Computed values

Q: What does r2SCAN+rVV10 give for an antiparallel bilayer of HfS2 on GaS with its upper layer shifted 7/12 of the cell's long diagonal from AbbA AcB stacking (sites lettered from the bottom, anions in capitals, strained to a common lattice, AbbA BaC is at 1/3) (remark: not checked against measurements)?
A: The energy relative to AbbA BaC stacking is -0.89 meV per unit cell, the interlayer spacing between the facing atomic planes is 3.148 Å and the electrostatic potential step (vacuum above minus below) is -37.7 mV.

Task: estimate the HSE06-D3(BJ) on r2SCAN+rVV10 geometries result for an antiparallel bilayer of CdBr2 on InSe in AbbA CbA stacking (sites lettered from the bottom, anions in capitals, strained to a common lattice) (remark: not checked against measurements; sensitive to the layer spacing, which this method didn't relax).
Answer: energy relative to AbbA BaC stacking -3.85 meV per unit cell

Task: estimate the r2SCAN+rVV10 result for an antiparallel bilayer of CdI2-type CaCl2 on InSe with its upper layer shifted 7/12 of the cell's long diagonal from AbbA AcB stacking (sites lettered from the bottom, anions in capitals, strained to a common lattice, AbbA BaC is at 1/3) (remark: not checked against measurements).
Answer: energy relative to AbbA BaC stacking 14.81 meV per unit cell, interlayer spacing between the facing atomic planes 3.167 Å and electrostatic potential step (vacuum above minus below) 94.3 mV

Task: estimate the r2SCAN+rVV10 result for an antiparallel bilayer of SnSe2 on GaSe with its upper layer shifted 7/12 of the cell's long diagonal from AbbA AcB stacking (sites lettered from the bottom, anions in capitals, strained to a common lattice, AbbA BaC is at 1/3) (remark: not checked against measurements).
Answer: energy relative to AbbA BaC stacking 6.47 meV per unit cell, interlayer spacing between the facing atomic planes 3.282 Å and electrostatic potential step (vacuum above minus below) -47.4 mV

Task: estimate the rev-vdW-DF2 result for an antiparallel bilayer of SnS2 on GaSe midway between AbbA BaC and AbbA CbA stacking (sites labeled bottom to top, uppercase for anions and lowercase for cations, strained to the same lattice parameter) (remark: not checked against measurements; sensitive to the choice of valence shells).
Answer: energy relative to AbbA BaC stacking 14.80 meV per unit cell and interlayer spacing between the facing atomic planes 3.191 Å

Task: estimate the rev-vdW-DF2 result for an antiparallel bilayer of SnS2 on GaS midway between AbbA BaC and AbbA CbA stacking (sites labeled bottom to top, uppercase for anions and lowercase for cations, strained to the same lattice parameter) (remark: not checked against measurements; sensitive to the choice of valence shells).
Answer: energy relative to AbbA BaC stacking 13.51 meV per unit cell and interlayer spacing between the facing atomic planes 3.163 Å